With GGA-PBE, we obtain for ZrNbRu2Si2 (Pm) (uniaxial [100] strain of +2%, laterally clamped) a density of states within about 0.4 eV of the Fermi energy of 0.660 states/eV per atom, an energy difference ΔE with respect to the unstrained lattice of 5.689 meV atom⁻¹ and a uniaxial stress (tension positive) of 6.076 GPa.
With rev-vdW-DF2, we obtain for Hf8C5 (R-3m) (remark: doubtful: the average over energy may be far from the value at the Fermi level itself, and can even change the other way) a density of states within about 0.4 eV of the Fermi energy of 0.397 states/eV per atom.
With GGA-PBE, we obtain for Pd6GeSi5 (Pmm2) (lattice parameters set to Ni6GeSi5 values) a density of states within about 0.4 eV of the Fermi energy of 0.207 states/eV per atom.
Calculations on Mo4AlC3 (P63/mmc) (-3% uniaxial strain along [11-20]) with GGA-PBEsol yield a density of states within about 0.4 eV of the Fermi energy of 0.663 states/eV per atom, an energy difference ΔE with respect to the unstrained lattice of 7.184 meV atom⁻¹ and a uniaxial stress (tension positive) of -4.935 GPa.
Calculations on Ge3Si2C7 (Cm) (+2.4% biaxial strain in the (100) plane, other dimensions held) with GFN1-xTB (tight binding) yield a density of states within about 0.4 eV of the Fermi energy of 0.194 states/eV per atom.
With GGA-PBEsol, we obtain for PdNi7Ge4Si4 (Pm) (uniaxial [001] strain of +1.6%, laterally clamped) a density of states within about 0.4 eV of the Fermi energy of 0.309 states/eV per atom, an energy difference ΔE with respect to the unstrained lattice of 2.219 meV atom⁻¹ and a uniaxial stress (tension positive) of 3.298 GPa.
With PBEsol+SOC, we obtain for Hf2ZrNbO8 (Pmm2) ((010)-plane biaxial strain: +2.4%) (remark: doubtful) a density of states within about 0.4 eV of the Fermi energy of 0.254 states/eV per atom.
Calculations on SbB5N6 (R32) with DFT-LDA (remark: doubtful) yield a density of states within about 0.4 eV of the Fermi energy of 0.355 states/eV per atom.